First-principles data

compound, symmetry, system, expt., method, result
Ta2O5, C2/m, "(001) surface, 3.4 Å film", Ta2O5 (phase not stated): electron affinity 3.3 eV, DFT-PBEsol, E_vac − E_CBM 4.25 eV
HfO6Sr2Zr, P4/mmm, -, -, MACE-MPA-0 (machine-learned potential), cell volume per atom 14.5 A^3/atom
GaSbSe2Te, R3m, -, -, PBE+D3(BJ), cell volume per atom 25.0 A^3/atom
IrRu(11-20) surface, R-3m, thickness t = 4.0 Å, -, DFT-r2SCAN, calculated E_gap 0.00 eV